Within r2SCAN+rVV10, CsGaI4 (I-4, #82) is found to have a formation energy of -1.04 eV per atom. Within r2SCAN+rVV10, PuTe3 (Cmcm, #63) is found to have a magnetic moment of 1.21 μ_B/atom.